Simulation summary

double perovskite tricalcium tungstate, P = 3 GPa; DFT-HSE06; calculated smallest direct gap: 4.968 eV
K5AuO2Se (space group P4/mmm, tetragonal); MACE-MPA-0 (machine-learned potential); lowest optical phonon at the zone centre (negative if imaginary): 59.63 cm⁻¹
N2O (space group Pnma), +2.25% shear strain between [001] and [100]; HSE06+D3; mean distance to the nearest neighbour: 1.146 Å; shortest distance from N to its first shell of neighbours: 1.125 Å; longest distance from N to its first shell of neighbours: 1.188 Å
Zr3C4 (space group Immm, orthorhombic); SOGGA11; density of states within about 0.2 eV of the Fermi level: 0.420 states/eV per atom
Hg2Sn2S3Te (space group Cm); DFT-r2SCAN; formation energy: -0.25 eV per atom
β-O (space group R-3m), +2% biaxial strain in the (0001) plane; r2SCAN+D3(BJ)+SOC; net magnetic moment: 1.00 μB per atom
ordered PbSe0.5Te0.5 (space group Pmn21, orthorhombic); DFT (LDA) (remark: doubtful); volume: 30.5 Å³ per atom
2H-niobium diselenide, uniaxial strain ε = +3% along [1-100]; r2SCAN+D3(BJ); density of states within about 0.2 eV of the Fermi level: 0.943 states/eV per atom; energy relative to the unstrained cell: 7.945 meV/atom; uniaxial stress, positive in tension: 3.845 GPa